Simulation summary

Rb2SbF5 [Cmcm], substitutional Pb impurity at the Sb site, sublattice concentration 1/4; DFT-PBEsol (remark: doubtful: two programs disagree under PBEsol); substitution energy E_sub 2.1 eV
ordered In0.6Al0.4P0.6Sb0.4 [R3m], (11-20) surface plane, 4.2 Å thick layer; AM05; ionization potential (IP) 5.2 eV
Y2Pt6Si [C2/m], (100) surface, 9.3 Å film; DFT-PBEsol; DOS within ~0.2 eV of EF 0.512 states/eV per atom
Mg2CuGaS4 [I-42m], Cd substituting for Cu, 1 in 5; DFT-HSE06; theoretical widest gap in the density of states around EF 2.622 eV; theoretical energy separation between the highest filled and lowest empty states 0.000 eV
Sc2Hf2PdPt11 [I4/mmm]; MACE-MPA-0 (machine-learned potential); mean atomic volume 16 Å³/atom
LaRhNiGa2 [P4/nmm]; HISS; theoretical electronic band gap 0.0 eV
LaCrF6 [Fm-3m], neutral Cu at an interstitial site, 32-atom host supercell; DFT-HSE06; largest atomic shift in the host crystal 0.064 Å
MnNi2Al3, (110) film, about 8 Å thick, with Ga for the outermost Al; DFT-r2SCAN; DOS within ~0.2 eV of EF 0.443 states/eV per atom; spin polarization near the Fermi level -6.77 %; highest spin magnetic moment among all atomic sites 3.845 Bohr magnetons
Y4Ge2N [I4/mmm], substitutional As impurity at the Ge site, sublattice concentration 1/10; DFT-HSE06 (remark: doubtful: it includes the strain energy of another functional's geometry); substitution energy E_sub -0.7 eV
Fe2NiP [I-4]; DFT-r2SCAN; net magnetic moment μ 1.2 Bohr magnetons per atom
Ba7Bi3O2 [I4/mmm], W substituting for Bi (9-fold site), 1 in 6; DFT-PBEsol; substitution energy E_sub 7.3 eV
tetragonal PbTiO3 [P4mm], substitutional Cr impurity at the Ti site, sublattice concentration 1/8; DFT-HSE06; theoretical energy separation between the highest filled and lowest empty states 1.497 eV; total spin magnetic moment of the cell 2 Bohr magnetons; highest spin magnetic moment among all atomic sites 2.080 Bohr magnetons